[PET-OMat-S (machine-learned potential)] rhombohedral Fe₆V₇ (space group R3̄m, #166), (101̄1)-oriented surface, 8.0 Å thin film: specific surface energy = 2.7 J m-2
[GGA-PBEsol] tetragonal Ga₂NiV (space group P4/mmm, #123): lowest zone-center optical phonon frequency (negative if imaginary) = 142.1 cm-1
[HSE06+D3(BJ)] monoclinic Zr₂HfS₂Se₄ (space group Cm, #8): calculated band-gap energy = 1.2 eV
[r²SCAN] Fe3CoP4 (space group Pm), Pt substituting for Co, 1 in 4 (remark: doubtful: the average over energy may be far from the value at the Fermi level itself, and can even change the other way): spin polarization around the Fermi energy = 10.35 %
[HSE06] orthorhombic Ni₃RhSi₂ (space group Pmc2₁, #26), (010)-oriented surface, 13.8 Å thin film: calculated band-gap energy = 0.0 eV
[HISS] Ru2NiCu (space group P2/m): density of states N(E) averaged over approximately E_F ± 0.4 eV = 0.778 states/eV per atom
[PET-OMat-S (machine-learned potential)] Mg5Ag4Zn (space group P4/mmm), (110) surface, 9.4 Å film: specific surface energy = 0.8 J m-2
[r²SCAN] Fe₂WV, (110) surface slab, around 8 angstroms thick, outermost iron swapped out for manganese (remark: doubtful): density of states N(E) averaged over approximately E_F ± 0.2 eV = 1.004 states/eV per atom, spin polarization around the Fermi energy = 5.48 %, maximum spin magnetic moment on a single atom = 3.135 Bohr magnetons
[r²SCAN] monoclinic AuScBaS₃ (space group P2₁/m, #11), (010)-oriented surface, 3.9 Å thin film: conduction band minimum below the vacuum level = 2.5 eV
[PET-OMAD-S (machine-learned potential)] tetragonal Si₇C₅Ge₂ (space group I4̄m2, #119): bulk elastic modulus = 158 GPa
[r²SCAN] laurionite-type SrHOI: enthalpy of formation = -2.1 eV/atom
[HSE06] rhombohedral Cd₄NaP₃ (space group R3̄m, #166), (112̄0)-oriented surface, 8.6 Å thin film: specific surface energy = 0.6 J m-2